Calculated properties

Within DFT-r2SCAN, monoclinic Zn$_3$Ga$_6$Ge$_3$As$_4$P$_8$ in No. 5 is found to have a D$_{calc}$ of 4.57 g/cm³, a formation energy with respect to competing phases of 7 meV per atom and a cohesive energy per atom of 3.37 eV/atom.